Calculated properties

Q: What does LDA on r2SCAN+rVV10 geometries give for a free-standing (011) film of 8 cation layers cut from polar orthorhombic (Pca21) Hf0.5Zr0.5O2 (polar axis c, Hf and Zr in alternate planes, with 2 × (O replaced by 2 F) on each face per 37 Å² cell) (remark: not checked against measurements; includes the effect of the field from its faces' net charge)?
A: The surface excess energy per unit area, averaged over the top and bottom surfaces and referenced to the crystal and free HF and H2O at 0 K is -0.211 J/m² and the relative energy (references: monoclinic P21/c bulk, free HF and free H2O, 0 K) is -18.4 meV per cation.

Q: What does HSE06 on r2SCAN+rVV10 geometries give for a free-standing ZrO2 slab (parent phase: antipolar orthorhombic Pbca, orientation: (011), cation layers: 3) (indices defined for lattice constants 10.1, 5.3, 5.1 Å, nothing adsorbed) (remark: not checked against measurements; the film left that phase as it relaxed, and what it became depends on the search)?
A: The surface excess energy per unit area relative to the parent crystal, averaged over both sides is 1.300 J/m², the relative energy with the bulk monoclinic (P21/c) phase set to zero is 1051.3 meV per cation and the unsigned vacuum potential jump ΔV_vac between opposite faces is 0.01 eV.